Computed values

r²SCAN+rVV10 run on Nb adatom on Cu(110) (remark: functionals disagree on its spin) finished: nearest-neighbor Cu distance at the saddle point of the minimum-barrier hop = 2.42 angstrom, adatom height at the transition state of the easiest hop, relative to the clean surface's outermost atom = 1.19 angstrom, net Bader charge at the saddle point of the lowest-energy hopping path = 0.75 e, adatom spin moment magnitude (Hirshfeld) at the lowest-barrier hopping saddle point = 2.02 μB